Calculated properties

We ran r²SCAN on Ba3 In1 Sn8 (P3m1, no. 156) (remark: metallic, and in good metals electrons carry most of the heat) and found that its B/G ratio is 1.39, its longitudinal wave speed c_L is 2.67 km s⁻¹, its transverse sound velocity is 1.62 km s⁻¹, its average acoustic velocity is 1.79 km s⁻¹, its T_D is 168 K and its minimum phonon thermal conductivity is 0.33 W/(m K).